Calculated properties

Compound, System, Functional, In–F distance (bond broken in the reaction) [Å], Mayer bond order of the reaction's scissile In–F bond, H–I distance (bond broken in the reaction) [Å], Mayer bond order of the reaction's scissile H–I bond, r(In–I) for the bond made in the reaction [Å], Mayer bond order (MBO) of the In–I bond created during the reaction
complex between the products InI3 and HF of the gas-phase InFI2 + HI protolysis, in the singlet electronic state, ωB97X-D3(BJ), 2.47, 0.19, 2.74, 0.07, 2.64, 0.98